Calculated properties

* the aqueous cleavage of the Si-N bond of Si(OSiH3)(NH2)2-NHSiH3 (a cluster model of silicon oxynitride) by acid hydrolysis with H3O⁺, 3 further explicit waters, etchant at 1 mol/L, associative path: r²SCAN-D4/SMD//B3LYP-D4 (remark: this method missed its lab check) Gibbs free energy of the fourth intermediate (adduct) relative to the separated reactants at 25 °C -36.1 kJ/mol, relative Gibbs free energy of TS5 (3 H transfers, 25 °C, separated reactants = 0) -26.4 kJ/mol, relative free energy ΔG of the adduct IM5 at 25 °C (separated reactants taken as zero) -74.3 kJ/mol, Gibbs energy of the sixth activated complex (Si-N cleavage) minus the summed Gibbs energies of the isolated reactants at 25 °C -55.9 kJ/mol, product-complex free energy at 25 °C, referenced to the free reactants -102.0 kJ/mol
* reaction of Si(NH2)2(OH)-NHSiH3 (SiN cluster model) with liquid water to break the Si-N bond, 3 additional explicit water molecules, pure water, associative mechanism: r²SCAN-D4/SMD//B3LYP-D4 (remark: this method missed its lab check) Gibbs free energy of the fourth intermediate (adduct) relative to the separated reactants at 25 °C 3.0 kJ/mol, Gibbs energy at 25 °C of the fifth transition state, in which the silicon–nitrogen bond breaks, measured from the separate reactants 8.7 kJ/mol, product-complex free energy at 25 °C, referenced to the free reactants -52.7 kJ/mol
* aqueous cleavage of the Si-N bond of Si(NH2)3-NH2 (a cluster model of silicon nitride) by water (helped by acetic acid), associative pathway, 3 additional explicit waters, etchant concentration 1 mol/L: LC-ωPBE-D3(BJ)/SMD//B3LYP-D4 (remark: this method missed its lab check) Gibbs free energy of the fourth intermediate (adduct) relative to the separated reactants at 25 °C -68.8 kJ/mol, relative free energy ΔG of the adduct IM5 at 25 °C (separated reactants taken as zero) -70.5 kJ/mol, ΔG‡ of TS4 (Si–N bond scission) measured from the separated reactants at 25 °C -26.6 kJ/mol, product-complex free energy at 25 °C, referenced to the free reactants -105.1 kJ/mol
* the aqueous cleavage of the Si-N bond of Si(NH2)2(OH)-NHSiH3 (a cluster model of silicon nitride) by water (helped by NH3), 3 further explicit waters, etchant at 1 mol/L, associative path: ωB97M-V/SMD//B3LYP-D4 (remark: this method missed its lab check) Gibbs free energy of the fourth intermediate (adduct) relative to the separated reactants at 25 °C 16.4 kJ/mol, Gibbs energy at 25 °C of the fifth transition state, in which the silicon–nitrogen bond breaks, measured from the separate reactants 18.3 kJ/mol, product-complex free energy at 25 °C, referenced to the free reactants -28.1 kJ/mol
* cleavage of the Y–O bond by H3PO4 in water for the Y(OH)2(H2O)-OY(OH)2(H2O) cluster model of Y2O3, with 3 extra explicit water molecules and 1 M etchant, route where the new group first attaches to the metal: ωB97M-V/C-PCM//B3LYP-D4 (remark: this method missed its lab check; includes the metal's uptake of water; the metal may hold too few waters; forms with a further bridge, which can be much lower, were left out) Gibbs energy of the fourth intermediate relative to the separated reactants (with the bond whole and a new group other than water on the metal, 25 °C) -171.7 kJ/mol, Gibbs energy at 25 °C of the fifth transition state, in which the yttrium–oxygen bond breaks, measured from the separate reactants -100.7 kJ/mol, product-complex free energy at 25 °C, referenced to the free reactants -101.4 kJ/mol
* the aqueous cleavage of the Si-N bond of Si(NHSiH3)(NH2)2-NHSiH3 (a cluster model of silicon nitride) by acid hydrolysis with H3O⁺, 3 further explicit waters, etchant at 1 mol/L, associative path: PBE0-D3(BJ)/SMD//B3LYP-D4 (remark: this method missed its lab check) Gibbs free energy of the fourth intermediate (adduct) relative to the separated reactants at 25 °C -39.4 kJ/mol, Gibbs energy at 25 °C of the fifth transition state, in which the silicon–nitrogen bond breaks, measured from the separate reactants -27.6 kJ/mol, product-complex free energy at 25 °C, referenced to the free reactants -95.9 kJ/mol
* the aqueous cleavage of the Si-N bond of Si(NH2)F2-N(SiH3)2 (a cluster model of silicon nitride) by water (helped by H3PO4), 3 further explicit waters, etchant at 1 mol/L, associative path: ωB97M-V/C-PCM//B3LYP-D4 (remark: this method missed its lab check) Gibbs free energy of the fourth intermediate (adduct) relative to the separated reactants at 25 °C -20.0 kJ/mol, Gibbs energy of the hydrogen-transfer transition state TS5 referenced to infinitely separated reactants at 25 °C 34.7 kJ/mol, relative free energy ΔG of the adduct IM5 at 25 °C (separated reactants taken as zero) 1.7 kJ/mol, Gibbs energy of the sixth activated complex (Si-N cleavage) minus the summed Gibbs energies of the isolated reactants at 25 °C 19.3 kJ/mol, product-complex free energy at 25 °C, referenced to the free reactants -39.7 kJ/mol
* the aqueous cleavage of the Si-O bond of Si(OH)3-OAl(OH)3⁻ (a cluster model of a silicate of Al) by HF with H3O⁺, 3 further explicit waters, etchant at 1 mol/L, its parts already together, associative path: ωB97M-V/C-PCM//B3LYP-D4 (remark: this method missed its lab check; includes the metal's uptake of water; the metal may hold too few waters; forms with a further bridge, which can be much lower, were left out) Gibbs free energy of the fourth intermediate (adduct) relative to the separated reactants at 25 °C -37.5 kJ/mol, Gibbs energy at 25 °C of the fifth transition state, in which the silicon–oxygen bond breaks, measured from the separate reactants -30.5 kJ/mol, product-complex free energy at 25 °C, referenced to the free reactants -44.8 kJ/mol
* aqueous reaction in which the HO2⁻ anion oxidizes the silicon–tin bond of the SiGeSn model cluster SiF3-SnH3, explicit solvation by 3 extra waters, 1 molar etchant, oxidation in more than one elementary step: ωB97M-V/SMD//B3LYP-D4 (remark: this method missed its lab check) Gibbs energy of the fourth intermediate relative to the separated reactants (with the bond broken and a new group on the center, 25 °C) -44.9 kJ/mol, Gibbs energy of the hydrogen-transfer transition state TS5 referenced to infinitely separated reactants at 25 °C -33.9 kJ/mol, Gibbs energy of the fifth intermediate relative to the separated reactants (with the bond broken and a new group on the center, 25 °C) -45.8 kJ/mol, Gibbs energy of the sixth transition state relative to the separated reactants (Si-Sn forms, 25 °C) -26.2 kJ/mol, Gibbs free energy of intermediate 6 (adduct) relative to the separated reactants at 25 °C -41.8 kJ/mol, Gibbs energy of the seventh transition state relative to the separated reactants (Si-O breaks, 25 °C) -40.4 kJ/mol
* rupture of the Si–N linkage of Si(NH2)2F–NH2 (a molecular model of silicon nitride) by HF and H3O⁺ acting together in water, 3 extra explicit H2O, [preassociated etchant] = 1 M, associative mechanism: r²SCAN-D4/SMD//B3LYP-D4 (remark: this method missed its lab check) Gibbs free energy of the fourth intermediate (adduct) relative to the separated reactants at 25 °C -116.8 kJ/mol, ΔG(separated reactants → TS3) at 25 °C with 3 H transfers in TS3 -115.5 kJ/mol, relative free energy ΔG of the adduct IM5 at 25 °C (separated reactants taken as zero) -179.8 kJ/mol, ΔG‡ of TS4 (Si–N bond scission) measured from the separated reactants at 25 °C -127.3 kJ/mol, product-complex free energy at 25 °C, referenced to the free reactants -197.5 kJ/mol
* aqueous cleavage of the Si-O bond of Si(OH)3-OB(OH)3⁻ (a cluster model of borosilicate glass) by HF with H3O⁺, 3 extra explicit H2O, [preassociated etchant] = 1 M, associative mechanism: ωB97M-V/SMD//B3LYP-D4 (remark: this method missed its lab check) Gibbs free energy of the fourth intermediate (adduct) relative to the separated reactants at 25 °C -29.4 kJ/mol, Gibbs energy at 25 °C of the fifth transition state, in which the silicon–oxygen bond breaks, measured from the separate reactants -17.3 kJ/mol, product-complex free energy at 25 °C, referenced to the free reactants -46.6 kJ/mol